With HSE, we obtain for Er_Zr in zircon (ZrSiO4) (remark: a lower state may be missing; a further charge may be stable; not checked against measurements) a highest thermodynamically stable charge state of 1 e and a lowest stable charge state of -1 e.
Calculations on Ge_Nb in ζ-Nb2O5 with r2SCAN with HSE06 band edges (remark: this method missed its lab check) yield a highest thermodynamically stable charge state of 1 e and a lowest stable charge state of -1 e.
With r2SCAN with HSE06 band edges, we obtain for Mo_i in C (#227) (remark: a lower state may be missing) a highest thermodynamically stable charge state of 1 e and a lowest stable charge state of -1 e.
Calculations on Cr on Zr's site in monoclinic ZrO2 (P21/c) with r2SCAN with HSE06 band edges (remark: this method missed its lab check) yield a highest thermodynamically stable charge state of 2 e and a lowest stable charge state of -2 e.
With DD-RSH-CAM, we obtain for Ba_W in 2H-WSe2 (remark: a charge may not be stable) a highest thermodynamically stable charge state of 1 e.
With HSE, we obtain for Sn_Ga in GaAl7N8 (#8) (chemically ordered alloy) (remark: this method missed its lab check) a highest thermodynamically stable charge state of 1 e and a lowest stable charge state of -1 e.
With HSE, we obtain for Zr on Ta's site in Ta3N5 (Cmcm) (on the 4c site with 6 N neighbours at a mean 2.08 Å) a highest thermodynamically stable charge state of 3 e and a lowest stable charge state of -1 e.
Calculations on B_Y in YAl3N4 (#8) (chemically ordered alloy) with HSE yield a highest thermodynamically stable charge state of 2 e and a lowest stable charge state of 0.00 e.
With DD-RSH-CAM, we obtain for Fe_Al in AlAs (remark: this method missed its lab check) a highest thermodynamically stable charge state of 0.00 e and a lowest stable charge state of -1 e.
Calculations on Zr_B in h-BN with r2SCAN+rVV10 with HSE06 band edges (remark: this method missed its lab check) yield a highest thermodynamically stable charge state of 1 e and a lowest stable charge state of -1 e.
Calculations on N_i in Si with DD-RSH-CAM (remark: a lower state may be missing; this method missed its lab check) yield a highest thermodynamically stable charge state of 1 e and a lowest stable charge state of -1 e.
With HSE, we obtain for Pb_In in InAl7N8 (#8) (chemically ordered alloy) (remark: this method missed its lab check) a highest thermodynamically stable charge state of 1 e and a lowest stable charge state of -1 e.
With DD-RSH-CAM, we obtain for Zn_i in argutite (GeO2) (remark: a lower state may be missing; a further charge may be stable; this method missed its lab check) a highest thermodynamically stable charge state of 2 e and a lowest stable charge state of 0.00 e.
Calculations on Zn_i in 3C-SiC with DD-RSH-CAM (remark: a further charge may be stable; a lower state may be missing; this method missed its lab check) yield a highest thermodynamically stable charge state of 2 e and a lowest stable charge state of 0.00 e.
With DD-RSH-CAM, we obtain for N_i in GeSi3 (#115) (chemically ordered alloy) (remark: a lower state may be missing; a charge may not be stable; this method missed its lab check) a highest thermodynamically stable charge state of 1 e and a lowest stable charge state of -1 e.
Calculations on Na_i in GaAs with HSE (remark: a lower state may be missing; this method missed its lab check) yield a highest thermodynamically stable charge state of 1 e and a lowest stable charge state of 0.00 e.
Calculations on Fe on In's site in zinc-blende InP (F-43m) with HSE (remark: this method missed its lab check) yield a highest thermodynamically stable charge state of 0.00 e and a lowest stable charge state of -1 e.
Calculations on In_Si in Si2CN4 (#41) with HSE (remark: a further charge may be stable; not checked against measurements) yield a highest thermodynamically stable charge state of 0.00 e.
With HSE, we obtain for Cu_Al in alpha-AlF3 (#167) (remark: a further charge may be stable; this method missed its lab check) a highest thermodynamically stable charge state of 0.00 e and a lowest stable charge state of -2 e.
With HSE, we obtain for Ir on Ge's site in zinc-blende GeSi (F-43m) a highest thermodynamically stable charge state of 1 e and a lowest stable charge state of -1 e.
With DD-RSH-CAM, we obtain for interstitial Cu in 2H-MoS2 (P63/mmc) (remark: a lower state may be missing; this method missed its lab check) a highest thermodynamically stable charge state of 1 e and a lowest stable charge state of 0.00 e.
Calculations on F_i in Si2ON2 (#36) with DD-RSH-CAM (remark: a lower state may be missing; a further charge may be stable; this method missed its lab check) yield a highest thermodynamically stable charge state of 1 e and a lowest stable charge state of -1 e.
Calculations on W on Ga's site in CuAu-ordered GaAlAs2 (P-4m2) (an ordered alloy) with DD-RSH-CAM yield a highest thermodynamically stable charge state of 1 e and a lowest stable charge state of -1 e.
With r2SCAN with HSE06 band edges, we obtain for Cr_i in ZnO (remark: a lower state may be missing; a further charge may be stable) a highest thermodynamically stable charge state of 3 e and a lowest stable charge state of 2 e.
Calculations on Zr_Sr in cubic perovskite SrTiO3 with HSE (remark: a further charge may be stable) yield a highest thermodynamically stable charge state of 2 e and a lowest stable charge state of 0.00 e.
Calculations on Be_Si in β-Si3N4 with r2SCAN with HSE06 band edges (remark: a further charge may be stable) yield a highest thermodynamically stable charge state of 0.00 e and a lowest stable charge state of -2 e.
Calculations on Ta_i in B20 RuSi with r2SCAN with HSE06 band edges (remark: a lower state may be missing; the guest may have taken a host atom's site; a further charge may be stable; this method missed its lab check) yield a highest thermodynamically stable charge state of 3 e and a lowest stable charge state of 0.00 e.
Calculations on S_O in corundum (Al2O3) with r2SCAN with HSE06 band edges (remark: a further charge may be stable) yield a highest thermodynamically stable charge state of 4 e and a lowest stable charge state of 0.00 e.
Calculations on Cr_Hf in HfZrO4 (#4) (chemically ordered alloy) with r2SCAN with HSE06 band edges (remark: this method missed its lab check) yield a highest thermodynamically stable charge state of 2 e and a lowest stable charge state of -2 e.
With r2SCAN with HSE06 band edges, we obtain for S_N in InN (remark: a further charge may be stable; this method missed its lab check) a highest thermodynamically stable charge state of 1 e and a lowest stable charge state of 0.00 e.
Calculations on Cl_Se in As2Se3 (#12) (4i Wyckoff site, 3 As neighbours, mean distance 2.62 Å) with DD-RSH-CAM (remark: this method missed its lab check) yield a highest thermodynamically stable charge state of 1 e and a lowest stable charge state of -1 e.
With HSE, we obtain for Sn_Si in free-standing monolayer MoSi2N4 a q_max (stable charge states) of 0.00 e and a most negative stable charge state of -2 e.